DFT results

Ta3W2Mo [Cmmm, no. 65], neutral molybdenum on the tantalum site (Mo_Ta) (next to 2 Mo and 6 W), 36-atom supercell, referenced to the pure elements / PET-OMat-S (machine-learned potential) / defect formation energy: 0.05 eV
MgHg2Zn2Te5 [Cm, no. 8], neutral zinc monovacancy (V_Zn) (site 2 of 2), 30-atom supercell, referenced to the pure elements / DFT (LDA) (remark: doubtful: it includes the strain energy of another functional's geometry) / defect formation energy: 2.12 eV
SrZnSi [P63/mmc, no. 194], neutral carbon in an interstitial position (C_i), 24-atom supercell, referenced to the pure elements / r2SCAN+SOC / defect formation energy: 2.46 eV
Mg4IrRh3 [R-3m], neutral Ir vacancy, 32-atom cell, from the pure elements / PET-OMat-S (machine-learned potential) / defect formation energy: 0.38 eV
LiZn2AlO4 [I-42m, no. 121], neutral zinc monovacancy (V_Zn), 40-atom supercell, referenced to the pure elements / MACE-MPA-0 (machine-learned potential) / defect formation energy: 4.66 eV
Ta3Mo5 [Im-3m, no. 229], neutral tantalum on the molybdenum site (Ta_Mo) (next to 8 Mo), 32-atom supercell, Mo-rich conditions / DFT-r2SCAN / defect formation energy: 0.07 eV
Y3PBi2 [P-3m1, no. 164], neutral phosphorus monovacancy (V_P), 24-atom supercell, referenced to the pure elements / PET-MAD-S 1.6 (machine-learned potential) / defect formation energy: 4.18 eV
V2RhPt [Cmmm], neutral Pt-on-Rh antisite, 32-atom cell, from the pure elements / DFT-r2SCAN / defect formation energy: -0.48 eV
Sr2RuRhGe2 [P-4m2, no. 115], neutral ruthenium monovacancy (V_Ru), 24-atom supercell, referenced to the pure elements / PET-OMat-S (machine-learned potential) (remark: doubtful: it relaxed to a cell whose proportions differ from the given one's by over 8%) / defect formation energy: 1.20 eV
Ag2SnSb [P21/m, no. 11], neutral hydrogen in an interstitial position (H_i), 32-atom supercell, referenced to the pure elements / rev-vdW-DF2 (remark: doubtful: it includes the strain energy of another functional's geometry) / defect formation energy: 0.75 eV
MnPd14Ag [P4/mmm, no. 123], neutral boron in an interstitial position (B_i), 32-atom supercell, referenced to the pure elements / DFT-PBEsol / defect formation energy: -1.14 eV
Ti5Ru2C3 [R-3m], neutral Ru vacancy, 40-atom cell, from the pure elements / r2SCAN+SOC (remark: doubtful: it includes the strain energy of another functional's geometry) / defect formation energy: 1.85 eV